Q: What does r2SCAN meta-GGA give for C3 Cr6 Ga1 Li1 Mg1 in P3m1?
A: The total magnetic moment per atom is 0.01 μ_B/atom.

Task: estimate the r2SCAN+U result for MoOF in Pmn21.
Answer: total magnetic moment per atom 0.00 μ_B/atom

Task: estimate the r2SCAN+rVV10 result for Co3 Mn1 Se4 in Pmn21.
Answer: total magnetic moment per atom 0.25 μ_B/atom

Task: estimate the r2SCAN meta-GGA result for Al1 B1 N1 P1 in R3m.
Answer: total magnetic moment per atom 0.00 μ_B/atom

Q: What does r2SCAN meta-GGA give for Co2 Ge1 S4 in I-42m?
A: The total magnetic moment per atom is 0.00 μ_B/atom.

Q: What does r2SCAN+U give for HgNiO2 in R-3m?
A: The total magnetic moment per atom is 0.00 μ_B/atom.

Q: What does r2SCAN meta-GGA give for Au2TaF3 in P1?
A: The total magnetic moment per atom is 0.00 μ_B/atom.

Task: estimate the r2SCAN+rVV10 result for GeSbAsSe5 in C2/m.
Answer: total magnetic moment per atom 0.00 μ_B/atom